Simulation summary

According to r2SCAN+D3(BJ), the point defect S_Se^0 (site 1 of 4) in SSeZr [P3m1] (supercell of 36 atoms) has a mean outward shift of the defect site's first shell of neighbours of -0.036 Å and a largest shift of a host atom of 0.038 Å.
According to rev-vdW-DF2, the (10-10) intermetallic CuPd6AuSn4 surface [P-3m1] (d_slab = 11.7 Å) has a density of states within about 0.2 eV of the Fermi level of 0.433 states/eV per atom.
According to GGA-PBEsol, Fe substituting for Al in TiNi2Al [Fm-3m] (1 in 8) has a lattice constant a of 5.811 Å, a mean distance from the doped site to its 8 nearest neighbours of 2.582 Å and a change in volume per atom of -0.762 %.
At the GGA-PBEsol level, a (11-20)-oriented surface of cobalt nickel indium antimonide Co2Ni2InSb [P-6m2] (d_slab = 6.4 Å) (remark: not the ground state) shows a mean distance to the nearest neighbour of 2.506 Å, a distance between the film's outermost nuclei of 4.931 Å and a shortest distance between two atoms of 2.401 Å.
According to GGA-PBEsol, the point defect In_Gd^0 in gadolinium indium oxide GdInO3 [Pnma] (supercell of 40 atoms) has a mean outward shift of the defect site's first shell of neighbours of 0.025 Å and a largest shift of a host atom of 0.310 Å.
At the r2SCAN+rVV10 level, the point defect Hf_Sn in Sb2SnTe4 [R-3m] (on 1 of 4 sublattice sites) shows a lattice constant a of 4.386 Å, a lattice constant c of 41.13 Å, a mean distance from the doped site to its 6 nearest neighbours of 2.918 Å and a change in volume per atom of 0.128 %.
According to HSE, the point defect Si_Ga in intermetallic Y2IrGa3 [P6_3/mmc] (on 1 of 18 sublattice sites) has a density of states within about 0.4 eV of the Fermi level of 0.403 states/eV per atom.
According to r²SCAN, the point defect Nb_Ca in calcium fluoride CaF2 [Fm-3m] (Nb doping level: 5%) (remark: doubtful: a missing or small moment may come from starting with too little spin, or none) has a net spin moment of the cell of 1 μB and a largest spin moment on one atom of 0.662 μB.
At the r2SCAN+SOC level, L12 PtAu3 [Pm-3m] shows a density of states within about 0.4 eV of the Fermi level of 0.480 states/eV per atom.
According to r²SCAN, a neutral Co-on-V antisite in TiVFeCo [F-43m] (32-atom cell, from the pure elements) (remark: doubtful) has a formation energy of 0.28 eV.
According to GGA-PBEsol, a (001) film of LaPd4Sn6 (about 10 Å thick (on the ordered crystal's own axes)) has a theoretical band gap of 0.00 eV.
According to SCAN+rVV10, a sheet of ScOBr [Pmmn] (2 layers) has an electron affinity of 3.82 eV.
According to SOGGA, intermetallic Hf4Zr3Ti3Rh2 [R-3m] has a theoretical band gap of 0.00 eV.
At the PET-OMat-S (machine-learned potential) level, RuCo3Cu [R3m] shows a bulk modulus of 188 GPa.
According to HSE, the (11-20) SeSn3Te2 surface [P-3m1] (d_slab = 4.4 Å) has a theoretical smallest direct gap of 1.669 eV.
At the r²SCAN level, Cu2STe2Zr [P-1] shows a lattice constant a of 4.015 Å, a lattice constant b of 7.251 Å and a lattice constant c of 10.03 Å.